- (100)-oriented Y3Sn7 surface (Cmmm), 4.4 Å thick layer: r²SCAN+rVV10 WF 3.91 eV